Simulation summary

When GaAlAs2 (P-4m2) with C on 3.12% of the As sites (6.8×10²⁰ cm⁻³) (ordered alloy, periodic array of neutral dopants, at the undoped r2SCAN lattice, no spin-orbit coupling) is calculated with HSE06 on r2SCAN geometries (remark: not checked against measurements), the distance of EF below the VB edge (undoped host, equal number of holes, jellium countercharge) is 0.200 eV.
When SiGe (F-43m) with V on 6.25% of the Ge sites (1.5×10²¹ cm⁻³) (ordered alloy, periodic array of neutral dopants, at the undoped r2SCAN lattice, no spin-orbit coupling) is calculated with DFT (r2SCAN) (remark: not checked against measurements), the EF depth below EV (undoped host in the RBA, same hole density p) is 0.451 eV and the N(EF) of the undoped host with rigid bands at the same hole concentration is 5.5e+21 per eV per cm³.
When GaAlAs2 (P-4m2) with Si on 3.12% of the As sites (6.8×10²⁰ cm⁻³) (ordered alloy, periodic array of neutral dopants, at the undoped r2SCAN lattice, no spin-orbit coupling) is calculated with TASK on r2SCAN geometries (remark: not checked against measurements), the depth of the Fermi level below the VBM is 0.176 eV and the height of the conduction-band minimum (CBM) above the Fermi energy is 2.100 eV.
We ran LAK on r2SCAN geometries on Cd-doped GaSb (F-43m, 6.25% of Ga sites substituted, 1.1×10²¹ cm⁻³) (without spin-orbit coupling, r2SCAN+rVV10 cell size and shape kept as before doping, periodically spaced neutral dopants) (remark: not checked against measurements) and found that its depth of the Fermi level below the VBM is 0.359 eV and its height of the conduction-band minimum (CBM) above the Fermi energy is 1.065 eV.